Q: What does r2SCAN+rVV10 give for the etch step (*Si)3SiF + HF(g) + NH3(g) → (*Si)2SiF2 + *SiH + NH3(g) (HF breaking the Si-Si back bond, with NH3 as the proton's relay) on Si(111) with every top Si atom bearing a single H (periodic surface cell, 1.15 nm² in area) (remark: the saddle covers only a later part of the step)?
A: The zero-point correction to the activation barrier (from the adsorbed state) is -0.09 eV and the zero-point correction to the transition-state energy (relative to the separated reactants) is 0.07 eV.

Q: What does r2SCAN+rVV10 give for the reaction Si2H5* → SiH(SiH3)* + H* (decomposition of an adsorbed fragment; the group's H moves to a surface Si atom that is three or more bonds from its site, and its Si atom bonds to a surface Si atom that is bonded to its site) at the two atoms of one dimer (Si-Si2H5 and Si-H) on Si₀.₅Ge₀.₅(001)-(2×1) at the Si in-plane lattice parameter (ε = −2.0%), otherwise clean (slab model with a 2.36 nm² lateral cell) (remark: a structure isn't fully relaxed; one random arrangement of the alloy)?
A: The zero-point correction to the activation barrier is -0.05 eV.

Q: What does r2SCAN+rVV10 give for the etch step (*O)Si(OH)3 + H2O(g) → *OH + Si(OH)4(g) (H2O breaking the last Si-O back bond; once the site has reacted with 2 H2O) on amorphous SiO₂ with a surface OH density of 4.1 nm⁻² (Si site, reactant r(Si-O) = 1.61, 1.61, 1.63, 1.65 Å, rupture of the 1.63 Å bond, A_cell = 1.45 nm²) (remark: one patch of a glass that a learned potential made; one site of one small amorphous model; the surface is metastable, as it has a lower form)?
A: The zero-point correction to the activation barrier (from the adsorbed state) is -0.06 eV, the zero-point correction to the transition-state energy (relative to the separated reactants) is 0.02 eV, the zero-point correction to the adsorption energy before reaction is 0.08 eV and the zero-point correction to the reaction energy (from the separated reactants to the separated products) is 0.00 eV.

Q: What does r2SCAN+rVV10 give for the etch step NF3(g) → F (on 1 Ge) + NF2 (on 1 Ge) (NF3 breaking its N-F bond) on adsorbate-free Ge(100)-p(2×2), buckled dimers (periodic surface cell, 1.28 nm² in area)?
A: The zero-point correction to the activation barrier (from the adsorbed state) is -0.04 eV, the zero-point correction to the transition-state energy (relative to the separated reactants) is -0.02 eV, the zero-point correction to the adsorption energy before reaction is 0.02 eV and the zero-point correction to the reaction energy (from the separated reactants to the product) is -0.01 eV.